First-principles data

Si: silicon with 3 O added, structure 44a588 by DFT-r2SCAN => ΔE vs. initial structure -0.73 eV